First-principles data

We ran HSE06 ΔSCF on r2SCAN+rVV10 geometries on a C atom (in a molecule with no bond to the surface; bonded to H and 3 F) of intact adsorbed CHF3 on clean a-InGaZnO4 slab (coverage 0.86 per nm²) (remark: not checked against measurements; one small patch, and a learned potential made the glass; less sure, as electrons probably drifted into a level that the hole pulls down) and found that its core-level C 1s binding-energy shift (relative to C bonded to H and 3 F in gaseous CHF3) is -0.64 eV.
When the reaction O-H* + AlEt3 → O-AlEt2* + C2H6 (AlEt3 = triethylaluminium) on amorphous SiO2 with 4.1 OH per nm² (1.45 nm² cell) is calculated with rev-vdW-DF2//r2SCAN+rVV10 (remark: r2SCAN+rVV10 missed its lab check on barriers; one patch of a glass that a learned potential made; the slab has a lower form), the activation barrier (from the adsorbed state) is 0.15 eV and the transition-state energy (relative to the separated reactants) is -0.88 eV.
We ran transition-state theory on rev-vdW-DF2//r2SCAN+rVV10 on the etch step (*Si)2(*SiH)SiH + HBr(g) → (*Si)2SiHBr + *SiH2 (HBr breaking the Si-Si dimer bond) on Si(100)-(2×1), with one H on each dimer atom (1.18 nm² cell) (remark: r2SCAN+rVV10 missed its lab check on barriers) and found that its log10 of the rate of crossing the barrier in s⁻¹ (from the gas at 1 Torr, per free site, 25 °C) is -12.6, its log10 of the rate of crossing the barrier in s⁻¹ (from the gas at 1 Torr, per free site, 250 °C) is -5.9, its log10 of the rate of crossing the barrier in s⁻¹ (from the gas at 1 Torr, per free site, 600 °C) is -2.2 and its log10 of the rate constant of crossing the barrier in s⁻¹ (from the adsorbed state, 25 °C) is -5.8.
When loss of a C atom from CC(O)O* to the Ru(10-15) surface, leaving CO2* + C* is calculated with harmonic transition-state theory on optB88-vdW//rev-vdW-DF2 (remark: the same calculation in rev-vdW-DF2 missed its lab check on barriers), the log10 of the forward rate constant in s⁻¹ (200 °C) is 2.5, the log10 of the forward rate constant in s⁻¹ (300 °C) is 4.5, the log10 of the forward rate constant in s⁻¹ (400 °C) is 5.9 and the log10 of the backward rate constant in s⁻¹ (300 °C, per site at unit coverages) is 4.7.
When the Mo(CH2CHCH2)2* fragmentation step giving Mo(CH2CHCH2)* + CH2CHCH2* on an Mo(110) slab is calculated with rev-vdW-DF2, the Mo-C distance in the transition state (breaking bond) is 3.08 Å, the magnitude of the transition state's imaginary frequency (rigid slab) is 169 cm-1, the net Bader charge on the adsorbate in the transition state is -1.80 e and the zero-point correction to the forward barrier is 0.00 eV.
When a Cl atom (in Cl3Hf; bonded to Hf; Cl-Hf 2.32 Å; one of 2 alike) of reacted HfCl4 (split into Cl3Hf (on F and O) and Cl (on Al)) on a-Al2O3 (7.2 F/nm²) (coverage 0.90 per nm²) is calculated with r2SCAN on r2SCAN+rVV10 geometries (remark: one small patch, and a learned potential made the glass; the surface is metastable, as it has a lower form; other products may be lower), the Bader charge of Cl (ground state) is -0.58 e, the Bader charge of Cl (with the core hole, counting its charge) is 0.12 e and the adsorbate's gain of Bader electrons with the core hole (which overstates the charge transfer) is 0.15.
When a slab model of the monoclinic HfO2 (001) surface (P21/c, free-standing, 6 cation layers) (with 1 HF taken up on each face per 26 Å² cell) is calculated with r2SCAN+rVV10 (remark: not checked against measurements), the surface stress along the cell's 5.09 Å edge (positive if tensile) is 0.72 N/m, the surface stress perpendicular to the cell's 5.09 Å edge (positive if tensile) is 2.23 N/m and the magnitude of the shear surface stress along the cell's 5.09 Å edge is 1.12 N/m.
We ran HISS on interstitial-type O defect near the boundary of non-crystalline SiO2 on non-crystalline InGaZnO4 (2.9 Å into the amorphous InGaZnO4 from interface 2, bonded to 2 O + 1 Zn at charge +2, bonded to 1 In + 1 Si + 2 Zn at charge -2, Fermi level at the VBM of amorphous InGaZnO4, against O2 molecules) (remark: one site in one model; its depth differs with its charge; not checked against measurements) and found that its formation energy (charge +1) is -0.83 eV and its formation energy (charge -1) is 3.66 eV.